Calculated properties

Co2GaB2 [Immm]; r2SCAN meta-GGA; bulk elastic modulus: 195 GPa
ZrZn3Al2 intermetallic [P4/mmm]; r2SCAN meta-GGA; bulk elastic modulus: 102 GPa
LaRhGeO5 [Pbam]; r2SCAN meta-GGA; total magnetic moment per atom: 0.00 μB/atom
MgZn3(SeH)Se3Cl [P21/m]; HSE06+D3; calculated minimum direct energy gap: 3.08 eV; calculated Eg (with SOC): 2.96 eV; density: 4.35 g/cc; decomposition energy ΔEd (compound minus competing phases): 45 meV atom⁻¹
La7Sc8ThO24 (lanthanum scandium thorium oxide) [P-1], (100) facet; r2SCAN meta-GGA; surface energy per unit area: 1.21 J/m^2
Li4HfTiO6 (lithium hafnium titanium oxide) [C2/c]; r2SCAN meta-GGA; density: 5.11 g/cc; decomposition energy ΔEd (compound minus competing phases): 20 meV atom⁻¹; cohesive energy of the solid: 5.79 eV atom⁻¹
ScNi4Si (scandium nickel silicide) [Cmmm], (221) facet, spin-unpolarized; DFT (PBEsol); surface energy per unit area: 2.26 J/m^2
CsTlP2S6 [Pmmn]; r2SCAN meta-GGA; atomic volume: 28.5 Å³ per atom
Si2O3 [R-3c]; derived from HSE06, and from the study of self-trapping (r2SCAN, with the carrier's self-interaction removed), with any spin-orbit correction; calculated separation of the self-trapped hole level from the CBM (any SOC correction included in the gap): 4.15 eV
Ga5O7 (gallium oxide) [Pc]; r2SCAN meta-GGA; bulk elastic modulus: 139 GPa
Ta3Mo8N18 (tantalum molybdenum nitride) [Amm2], (101) facet; r2SCAN meta-GGA; surface energy per unit area: 2.33 J/m^2
SrYScO4 (strontium yttrium scandium oxide) [Pnma]; r2SCAN meta-GGA; density: 4.97 g/cc; decomposition energy ΔEd (compound minus competing phases): 28 meV atom⁻¹; cohesive energy of the solid: 6.65 eV atom⁻¹
Hf3Ge2B4 [P-3m1]; r2SCAN meta-GGA; atomic volume: 12.8 Å³ per atom
LaNi2Al3 intermetallic [Cmcm]; r2SCAN meta-GGA; mean formation energy of a set of vacancies: 1.96 eV
Sr39LaCu15CdO64 [C2]; r2SCAN+U; heat of formation: -2.32 eV atom⁻¹
CNS2F5 [P-1], (011) surface; r2SCAN+rVV10; surface energy per unit area: 0.10 J/m^2
boron oxide [I-43d]; r2SCAN meta-GGA; bulk elastic modulus: 6 GPa [experimental value: B2O3 (amorphous): bulk modulus = 12.1 GPa (293 K)]
TbRu2P (terbium ruthenium phosphide) [Pnma]; r2SCAN meta-GGA; atomic volume: 16.0 Å³ per atom
Ag2BiF5 (silver bismuth fluoride) [Pnma], (210) facet; r2SCAN meta-GGA; surface energy per unit area: 0.35 J/m^2
bridgmanite (magnesium metasilicate) [Pnma]; r2SCAN meta-GGA; density: 4.10 g/cc; decomposition energy ΔEd (compound minus competing phases): 201 meV atom⁻¹; cohesive energy of the solid: 5.85 eV atom⁻¹ [experimental value: density = 4.1 g/cm³ (bridgmanite, GdFeO3-type perovskite)]
Mg3Ge2Te2 [P-3m1]; HSE06 hybrid DFT; calculated minimum direct energy gap: 0.80 eV; calculated Eg (with SOC): 0.18 eV
Ni4In2RhRuO12 [R3]; r2SCAN meta-GGA; atomic volume: 10.5 Å³ per atom
orthorhombic yttrium tungstate [Pbcn]; r2SCAN meta-GGA; atomic volume: 21.1 Å³ per atom
CuInTeS [I212121]; r2SCAN+rVV10; formation energy E_f of the most favorable swap defect between two different elements: 0.74 eV